Computed values

According to transition-state theory on rev-vdW-DF2//r2SCAN+rVV10 (no better than guessing on published processes), the initial uptake of dicarbonyl(cyclopentadienyl)(ethyl)ruthenium after the inhibitor (dimethylamino)trimethylsilane (100 Pa; a layer with a one-molecule gap in each cell wherever it stays) on bare Ru(0001) versus amorphous SiO2 with 4.1 OH per nm² (precursor at 10 Pa) (remark: this method missed its lab check on sticking probabilities; first steps on ideal surfaces, not a film's selectivity; one patch of a glass that a learned potential made; the slab has a lower form; this approach missed its lab check on selectivity; uptake on Ru(0001) may be too high; uptake on SiO2 may be too high) has a lg of the substrate-to-substrate uptake rate ratio, Ru(0001) divided by SiO₂, T = 150 °C of 20.5 and a lg of the substrate-to-substrate uptake rate ratio, Ru(0001) divided by SiO₂, T = 250 °C of 17.3.